crystal, symmetry, case, method, remark, formation energy [eV/atom], lab value
orthorhombic As3CdCsZn3, "Pmm2, No. 25", -, OFR2, -, -0.31, -
CGaMo2 MAX phase, "P63/mmc, No. 194", -, MS0, -, -0.05, -
orthorhombic ordered HfBr2.5Cl0.5, "Amm2, No. 38", -, vdW-DF3-opt2, -, -1.65, -
rhombohedral AsBInP, "R3m, No. 160", -, PBEsol, -, 0.01, -
orthorhombic AlSZr3, "Cmcm, No. 63", -, r²SCAN, -, -1.00, -
orthorhombic Cd2SSe2TeZn2, "Amm2, No. 38", -, LDA, doubtful: it includes the strain energy of another functional's geometry, -0.53, -
monoclinic AsLa3S3, "P21/m, No. 11", -, SOGGA, -, -1.91, -
triclinic C18H4I4N4S4, "P-1, No. 2", -, HSE06+D3(BJ), doubtful: it includes the strain energy of another functional's geometry, 0.15, -
BaCeAuTe3, Cmcm, -, r²SCAN, doubtful: it includes the strain energy of another functional's geometry, -1.46, -
tetragonal NOZr4, "I41md, No. 109", -, r²SCAN, -, -1.70, -
In4Al3N4Sb3, R3m, -, PBEsol, -, -0.04, -
tetragonal NiRh8, "I4/mmm, No. 139", -, PBEsol, -, 0.03, -
monoclinic C10H10At2N2Pd, "C2/m, No. 12", -, r2SCAN+SOC, doubtful: it includes the strain energy of another functional's geometry, -0.07, -
orthorhombic CaRhS3, "Cmcm, No. 63", -, PBEsol, -, -1.03, -
rhombohedral Co2CuSc4, "R-3m, No. 166", -, WC, -, -0.25, -
rhombohedral Sr3As2 (strontium arsenide), "R-3c, No. 167", -, HSE06, doubtful: it includes the strain energy of another functional's geometry, -1.22, "Sr3As2 (phase not stated): formation enthalpy -147.3 kcal/mol, or -1.278 eV/atom (298 K)"
rhombohedral CrO6Zn3, "R3, No. 146", -, RPA@r2SCAN, -, -1.58, -
InZnI3, C2/m, -, rev-vdW-DF2, -, -0.78, -
triclinic Cu4P3Se4, "P-1, No. 2", -, PBEsol+D3(BJ), doubtful: it includes the strain energy of another functional's geometry, -0.04, -
Mo2Re2S5Te3, P3m1, -, r²SCAN, doubtful: it includes the strain energy of another functional's geometry, -0.39, -
hexagonal EuMg5, "P6/mmm, No. 191", -, SevenNet-l3i5 (machine-learned potential), -, -0.04, -
CoBi2O6, P-31m, -, PBEsol, doubtful, -0.78, -
triclinic Ag2GeHgSe2Te2, "P1, No. 1", P1 order with 50% unlike pairs, PET-OMat-S (machine-learned potential), -, -0.11, -
C3H3N7O3, P-1, -, LDA, doubtful: it includes the strain energy of another functional's geometry, -0.27, -
MoCr2C, Cmcm, -, LDA, doubtful: it includes the strain energy of another functional's geometry, -0.10, -
monoclinic AgGaO8SSe, "C2/m, No. 12", C2/m order with 0% unlike pairs, r²SCAN, -, -1.19, -
tetragonal Cu2HgO2Se2Sr2, "I4/mmm, No. 139", -, HSE06, doubtful: it includes the strain energy of another functional's geometry, -1.21, -
tetragonal AlAuPd2, "P4/mmm, No. 123", -, AM05, -, -0.62, -
Co6ZnGe, P4/mmm, spins ferromagnetic, PBEsol, -, -0.02, -
orthorhombic Al4CuEu2Pt, "Amm2, No. 38", -, HSE06, -, -0.63, -
cubic BaHgSiSr, "F-43m, No. 216", -, r²SCAN, -, -0.49, -
Nb2Ta4Mo3, P-3m1, -, HSE06, doubtful: it includes the strain energy of another functional's geometry, -0.10, -